Computed values

GGA-PBEsol run on monoclinic TiGeSi(001) surface [C2/c], 8.6 Å thick film finished: ⟨dNN⟩ = 2.540 angstrom, slab thickness between the outermost nuclei = 6.844 angstrom, shortest interatomic contact = 2.458 angstrom
r2SCAN meta-GGA run on trigonal MgHg2S3(11-20) surface [P3m1], 8.2 Å thick film finished: ⟨dNN⟩ = 2.445 angstrom, slab thickness between the outermost nuclei = 6.804 angstrom, shortest interatomic contact = 2.384 angstrom
GGA-PBEsol run on SnPbSe2, sheet finished: ⟨dNN⟩ = 2.744 angstrom, thickness excluding van der Waals radii = 2.818 angstrom, a-axis lattice constant = 6.073 angstrom, b-axis lattice constant = 6.075 angstrom, average distance from Sn to its 5 nearest neighbors = 2.970 angstrom, average distance from Pb to its 5 nearest neighbors = 2.990 angstrom
rev-vdW-DF2 run on Ge2SSe [P21/m], sheet, 3 layers finished: ⟨dNN⟩ = 2.486 angstrom, thickness excluding van der Waals radii = 13.38 angstrom, avg. interlayer spacing = 5.375 angstrom
GGA-PBEsol run on monoclinic TaNbO5(010) surface [P21/m], 5.7 Å thick film finished: ⟨dNN⟩ = 1.875 angstrom, slab thickness between the outermost nuclei = 5.169 angstrom, shortest interatomic contact = 1.810 angstrom
GGA-PBEsol run on Ag2Se [P212121], (100) surface, 4.5 Å film finished: ⟨dNN⟩ = 2.520 angstrom, slab thickness between the outermost nuclei = 3.517 angstrom, shortest interatomic contact = 2.485 angstrom
GGA-PBE run on L10 NiMn [P4/mmm], (110) surface, 10.2 Å film finished: ⟨dNN⟩ = 2.486 angstrom, slab thickness between the outermost nuclei = 8.289 angstrom, shortest interatomic contact = 2.417 angstrom
GGA-PBEsol run on rhombohedral InAlPSb(11-20) surface [R3m], 6.3 Å thick film finished: ⟨dNN⟩ = 2.501 angstrom, slab thickness between the outermost nuclei = 5.184 angstrom, shortest interatomic contact = 2.360 angstrom